Simulation summary

r²SCAN+rVV10 gives C24H23NO5S (P1, No. 1) a volume of 9.4 Å³/atom.
r2SCAN predicts that Ga2Pd3La (P6/mmm, No. 191) has a volume of 18.3 Å³/atom.